{"compound": "HfTiP", "space_group": "P-62m, No. 189", "method": "DFT-LDA", "formation energy per atom [eV atom⁻¹]": -1.2}
{"compound": "Ca₂PtAu", "space_group": "P4/mmm, No. 123", "method": "HSE06 hybrid DFT", "formation energy per atom [eV atom⁻¹]": -0.8}